Formula	Symmetry	Case	Theory	Mean transverse strain [%]
hexagonal ZnS	-	+0.8% [0001] uniaxial strain	DFT-PBEsol	-0.196
Ti	P6/mmm	+0.5% uniaxial strain along [1-100]	DFT-PBEsol	-0.130
AlBPSb	P3m1	+2.4% uniaxial strain along [0001]	DFT-PBEsol	-0.313
rhombohedral AlBNAs	R3m	-1% [0001] uniaxial strain	DFT-PBEsol	0.128
GeSiC2	P-6m2	-1% uniaxial strain along [1-100]	PBE+D3(BJ)	0.171
D022 TiAl3	I4/mmm	-0.8% uniaxial strain along [001]	DFT-PBEsol	0.131
rhombohedral KNbO3	R3m	+0.5% uniaxial strain along [0001]	DFT-PBEsol	-0.106
CaCN2	R-3m	+1.5% uniaxial strain along [0001]	DFT-PBEsol	-0.585
InGaN2	R3m	+2.4% uniaxial strain along [0001]	DFT-PBEsol	-0.543
tetragonal KLiTe	P4/nmm	+2% [001] uniaxial strain	DFT-PBEsol	-0.554
rhombohedral ordered Mg0.5Zn0.5Se	R-3m	-2.4% [0001] uniaxial strain	DFT-PBEsol	0.578
Sn2GeSi	P-4m2	+1% uniaxial strain along [001]	DFT-r2SCAN	-0.288
rutile RuO2	-	-0.5% [110] uniaxial strain	DFT-PBEsol	0.087
Be	P63/mmc	-1.2% uniaxial strain along [0001]	DFT-PBEsol	0.037